DFT results

Task: estimate the r2SCAN+rVV10 result for the reaction Ga(C2H5)2* → GaC2H5* + H* + C2H4(g) (β-hydride elimination; the group's β H atom goes to a surface As atom that is two bonds from its site) at a threefold atom at the trench's edge and the dimer atom that it bears (Ga-H and As-Ga(C2H5)2) on otherwise clean GaAs(001)-β2(2×4) (2.55 nm² cell).
Answer: TS distance between the H and As atoms that become bonded 1.61 Å, d(C–H) at the TS (bond cleaved) 1.81 Å, TS bond length of the shorter of the two Ga–C bonds that are cleaved 2.25 Å, TS bond length of the longer of the two Ga–C bonds that are cleaved 2.96 Å and lower bound on the TS imaginary frequency 600 cm^-1